Ge4Si3C [P3m1] was studied in LDA, where its density of electronic states g(E) within roughly 0.4 eV on either side of the Fermi level equals 0.132 states/eV per atom.
A Pd dopant on a Ni site (6-fold site) in Ni7Hf4Ge6 [Im-3m] (14.3% Pd doping) was studied in LDA (VWN), where its density of electronic states g(E) within roughly 0.4 eV on either side of the Fermi level equals 0.719 states/eV per atom.
ordered K4Sb0.5P2.5 [Amm2] was studied in PBE, where its density of electronic states g(E) within roughly 0.4 eV on either side of the Fermi level equals 0.251 states/eV per atom and its enthalpy of mixing ΔH_mix from the Cmcm end members K4Sb3 and K4P3 equals 24.11 meV per atom.
Within PBEsol, Zn substituting for Cu in CuZr2 [I4/mmm] (1 in 9) is found to have a density of electronic states g(E) within roughly 0.4 eV on either side of the Fermi level of 0.730 states/eV per atom.
Ni7Pt5Fe2Mn2 [P2] was studied in PBE, where its density of electronic states g(E) within roughly 0.4 eV on either side of the Fermi level equals 0.881 states/eV per atom, its spin polarization near the Fermi level equals -18.67 % and its maximum spin magnetic moment on a single atom equals 3.385 μ_B.
Ni2PtFe3 [C2/m] was studied in PBEsol, where its density of electronic states g(E) within roughly 0.4 eV on either side of the Fermi level equals 1.018 states/eV per atom, its spin polarization near the Fermi level equals -52.79 % and its maximum spin magnetic moment on a single atom equals 2.677 μ_B.
A Mo dopant on a Ti site in Au4Ti [C2/m] (1 in every 6 substituted) was studied in PBEsol, where its density of electronic states g(E) within roughly 0.4 eV on either side of the Fermi level equals 0.598 states/eV per atom, its spin polarization near the Fermi level equals 19.92 %, its net μ_spin per cell equals 2.453 μ_B and its maximum spin magnetic moment on a single atom equals 1.527 μ_B.
Within rSCAN, an As dopant on a Ge site (site 1 of 5) in ordered MoGe1.25Si0.75 [Pm] (20% As doping) is found to have a density of electronic states g(E) within roughly 0.4 eV on either side of the Fermi level of 0.195 states/eV per atom.
Within PBE, a neutral Nb monovacancy in NbZr3C4 [R-3m] (cell size N_atoms = 32) is found to have a density of electronic states g(E) within roughly 0.4 eV on either side of the Fermi level of 0.282 states/eV per atom.
A neutral Ti vacancy in TiNbRu4Al2 [R-3m] (32-atom cell) was studied in PBE (remark: doubtful), where its density of electronic states g(E) within roughly 0.4 eV on either side of the Fermi level equals 0.606 states/eV per atom.
SrCuP [P63/mmc] was studied in PBEsol, where its density of electronic states g(E) within roughly 0.4 eV on either side of the Fermi level equals 0.151 states/eV per atom.
A Fe dopant on a Co site in cobalt monoboride [Pnma] (25% Fe doping) was studied in PBEsol, where its density of electronic states g(E) within roughly 0.4 eV on either side of the Fermi level equals 0.557 states/eV per atom, its spin polarization near the Fermi level equals -31.08 %, its net μ_spin per cell equals 0.875 μ_B and its maximum spin magnetic moment on a single atom equals 0.856 μ_B.
Within LDA, an Al dopant on a Si site (5-fold site) in IrLaSi3 [I4mm] (16.7% Al doping) is found to have a density of electronic states g(E) within roughly 0.4 eV on either side of the Fermi level of 0.315 states/eV per atom.
a MnP-type palladium monogermanide(0 1 0) slab (film thickness 8.9 Å) was studied in PBE, where its density of electronic states g(E) within roughly 0.4 eV on either side of the Fermi level equals 0.435 states/eV per atom.
Within r2SCAN, Nb substituting for Zr (site 2 of 2) in ZrTiSi2 [Pmc21] (12.5% Nb) is found to have a density of electronic states g(E) within roughly 0.4 eV on either side of the Fermi level of 0.356 states/eV per atom.
Within r2SCAN+D3(BJ)-ATM, a neutral As monovacancy (site 1 of 4) in Ga2NAs [Cm] (cell size N_atoms = 32) (remark: doubtful) is found to have a density of electronic states g(E) within roughly 0.4 eV on either side of the Fermi level of 0.109 states/eV per atom.
Ni3Pt3Sb2 [P-4m2] was studied in PBEsol, where its density of electronic states g(E) within roughly 0.4 eV on either side of the Fermi level equals 0.814 states/eV per atom.
Within PBE, a Fe dopant on a Co site in CsCl-type cobalt monosilicide [Pm-3m] (1 in every 16 substituted) is found to have a density of electronic states g(E) within roughly 0.4 eV on either side of the Fermi level of 0.588 states/eV per atom, a spin polarization near the Fermi level of -30.94 % and a maximum spin magnetic moment on a single atom of 1.079 μ_B.
Within PBEsol, a neutral Sb monovacancy in Zn2SrSb2 [P-3m1] (cell size N_atoms = 30) is found to have a density of electronic states g(E) within roughly 0.4 eV on either side of the Fermi level of 0.142 states/eV per atom.
Ba4BiAs [Cmcm] was studied in PBE, where its density of electronic states g(E) within roughly 0.4 eV on either side of the Fermi level equals 0.611 states/eV per atom.
Within r2SCAN, In2Ag9Au [P4/mmm] is found to have a density of electronic states g(E) within roughly 0.4 eV on either side of the Fermi level of 0.283 states/eV per atom.
A neutral N antisite on the C site (site 2 of 2) in Nb2CN [Imma] (cell size N_atoms = 32) was studied in r2SCAN, where its density of electronic states g(E) within roughly 0.4 eV on either side of the Fermi level equals 0.350 states/eV per atom.
Al2NP [C222] (with +0.8% equibiaxial strain parallel to (110) in the ordered crystal's frame) was studied in PBE (remark: doubtful), where its density of electronic states g(E) within roughly 0.4 eV on either side of the Fermi level equals 0.076 states/eV per atom.
Within PW91, Ag substituting for Ru (8-fold site) in Ru3Ga4 [C2/m] (under -0.5% of biaxial strain in the (100) plane, 16.7% Ag) is found to have a density of electronic states g(E) within roughly 0.4 eV on either side of the Fermi level of 0.648 states/eV per atom.
A neutral C monovacancy (next to 6 V) in RuVTiC [P-3m1] (cell size N_atoms = 32) was studied in PBEsol, where its density of electronic states g(E) within roughly 0.4 eV on either side of the Fermi level equals 0.763 states/eV per atom.
Within LAK, a neutral Hf vacancy (site 2 of 2) in HfZrS2Te2 [Pm] (24-atom cell) is found to have a density of electronic states g(E) within roughly 0.4 eV on either side of the Fermi level of 0.242 states/eV per atom.
A F dopant on an O site (5-fold site) in SRO [Imma] (1 in every 18 substituted) was studied in r2SCAN+D3(BJ)-ATM, where its density of electronic states g(E) within roughly 0.4 eV on either side of the Fermi level equals 0.303 states/eV per atom, its spin polarization near the Fermi level equals -85.18 %, its net μ_spin per cell equals 11 μ_B and its maximum spin magnetic moment on a single atom equals 1.109 μ_B.
Within LDA, Mo6TlSe8 [R-3] is found to have a density of electronic states g(E) within roughly 0.4 eV on either side of the Fermi level of 0.517 states/eV per atom.
A neutral Si monovacancy (site 3 of 4) in ordered Zr0.5Ti0.5Si2 [Amm2] (cell size N_atoms = 54) was studied in PBEsol, where its density of electronic states g(E) within roughly 0.4 eV on either side of the Fermi level equals 0.271 states/eV per atom.
Bi substituting for Mn in CdMnO2 [R-3m] (1 in 7) was studied in LDA (remark: not the ground state), where its density of electronic states g(E) within roughly 0.4 eV on either side of the Fermi level equals 0.109 states/eV per atom, its spin polarization near the Fermi level equals -10.80 %, its net μ_spin per cell equals 29.73 μ_B and its maximum spin magnetic moment on a single atom equals 4.690 μ_B.
An As dopant on a Si site (6-fold site) in Ni3IrGe2Si2 [Pm] (25% As doping) was studied in PBEsol, where its density of electronic states g(E) within roughly 0.4 eV on either side of the Fermi level equals 0.341 states/eV per atom.
ordered CuS0.5Te0.5 [P4mm] was studied in PBEsol+D3(BJ), where its density of electronic states g(E) within roughly 0.4 eV on either side of the Fermi level equals 0.501 states/eV per atom.